[DFT-PBEsol] InAlAsSb (space group #160), Ge_Al center, 1 out of 7: density of states within about 0.4 eV of the Fermi level = 0.146 states/eV per atom
[PBE+D3(BJ)] tantalum disulfide (TaS2) (space group #166), N_S center (site 2 of 2), 1 out of 16: density of states within about 0.4 eV of the Fermi level = 0.395 states/eV per atom
[DFT-PBE] Mg5Cd (space group #12), Cd_i^0 center, cell size N_atoms = 36: density of states within about 0.4 eV of the Fermi level = 0.368 states/eV per atom
[rev-vdW-DF2] rock-salt HfN (space group Fm-3m): density of states within about 0.4 eV of the Fermi level = 0.295 states/eV per atom
[DFT-r2SCAN] TiZrCN (space group R3m), B substituting for C, 1 in 7: density of states within about 0.4 eV of the Fermi level = 0.283 states/eV per atom
[PBE+D3] PbSi3C3Sn, neutral C vacancy (site 1 of 3) in a sheet, 32-atom cell (remark: doubtful): density of states within about 0.4 eV of the Fermi level = 0.121 states/eV per atom
[LAK] TaWMo3P5 (space group P3m1): density of states within about 0.4 eV of the Fermi level = 0.374 states/eV per atom
[revPBE] TiVC2 (space group R-3m), neutral V vacancy, 28-atom cell: density of states within about 0.4 eV of the Fermi level = 0.346 states/eV per atom
[DFT (LDA)] NbWSe2Te2 (space group #187), V_Se^0 center, cell size N_atoms = 24 (remark: doubtful): density of states within about 0.4 eV of the Fermi level = 0.310 states/eV per atom
[DFT (LDA)] SrCaC2As4 (space group Pmmm), Na substituting for Sr, 1 in 4: density of states within about 0.4 eV of the Fermi level = 0.219 states/eV per atom
[DFT-r2SCAN] WCrB8 (space group #12), C_B center (site 2 of 4), 6.25% C doping: density of states within about 0.4 eV of the Fermi level = 0.135 states/eV per atom
[DFT-r2SCAN] Nb3Co3Ni5 (space group #8): density of states within about 0.4 eV of the Fermi level = 0.728 states/eV per atom, spin polarisation near the Fermi level = -33.02 %, largest spin moment on one atom = 1.296 μB